Computed values

HSE predicts that rhombohedral Na2SrPbI6 (R3) has a calculated smallest direct gap of 4.246 eV. r²SCAN gives hexagonal KInSi (P-6m2) a formation energy of -0.11 eV/atom.